First-principles data

tetragonal ScZr2Al [P4/mmm, tetragonal] / r2SCAN / unscreened plasma energy of the conduction electrons 3.55 eV / energy of the lowest plasmon mode 15.55 eV / Q_LSP (−ε′/ε″) at 633 nm 0.33 / solar absorptance of an opaque sample 38 % / daylight transmittance of a 10 nm film 23 % / width of the photon-energy range with hyperbolic dispersion 0.00 eV
Pt9Zn2Sb [P4/mmm] / r2SCAN / unscreened plasma energy of the conduction electrons 3.80 eV / smallest principal value of unscreened ħω_p 2.82 eV / energy of the lowest plasmon mode 22.96 eV / solar absorptance of an opaque sample 38 % / daylight transmittance of a 10 nm film 12 % / width of the photon-energy range with hyperbolic dispersion 0.00 eV